{"compound": "W-Mo-Ru-Ir compound WMoRuIr", "space_group": "Pmmm", "method": "r²SCAN", "volume [Å³ per atom]": 15}